According to HSE06 hybrid DFT, Na2Te2 (disodium ditelluride) (P6_3/mmc) has a computed lowest direct bandgap of 0.90 eV. According to HSE06 with spin-orbit coupling, Cs2TeI6 (Fm-3m) has a bandgap calculated using HSE06 with SOC of 1.73 eV, a VB-edge spin splitting Δ_v from HSE06 of 0.000 meV, a Rashba parameter at the valence band maximum (HSE06) of 0.00 eV Å, a conduction-band-edge spin splitting calculated with HSE06 of 0.000 meV, a HSE06 Rashba coefficient α_R at the CBM of 0.00 eV Å and a valley splitting energy at the top of the valence band with the HSE06 hybrid functional of 0.000 meV. As measured, it has an optical gap of 1.59 eV (approximate, UV-visible diffuse reflectance). At the r2SCAN meta-GGA level, BeB7 (Ima2) shows a density ρ of 2.35 g/cm^3, a decomposition energy ΔE_d (compound minus competing phases) of 12 meV atom⁻¹ and a cohesive energy per atom of 5.97 eV/atom. At the rev-vdW-DF2 level, GeH2Br2 (dibromogermane) (C2/c) shows a density ρ of 3.31 g/cm^3. According to HSE06 hybrid DFT, Pb2PtI6 (P2_1/c) has a computed band gap of 2.3 eV. According to HSE06 hybrid DFT, Sm2CuFeO6 (P21/c) (remark: 4f moments left out) has a net magnetic moment μ of 0.3 Bohr magnetons per atom. According to r2SCAN meta-GGA, RbCuF4 (Immm) has a ΔE_f of -2.2 eV/atom. According to r2SCAN meta-GGA, KAuF4 (P4/mcc) has a net magnetic moment μ of 0.0 Bohr magnetons per atom. At the HSE06 hybrid DFT level, SrCrO2 (P4/mmm) shows an atomic volume of 14 Å³ per atom. According to r2SCAN+U, MnFeVO5 (C2/c) has a ΔE_f of -2.1 eV/atom. At the DFT (PBE) level, TlEuI3 (Cmcm) shows a density ρ of 5.56 g/cm^3, a decomposition energy ΔE_d (compound minus competing phases) of 11 meV atom⁻¹ and a cohesive energy per atom of 2.82 eV/atom. According to r2SCAN+rVV10, Rb2Hg3Se4 (Ibam) has a ΔE_f of -0.7 eV/atom.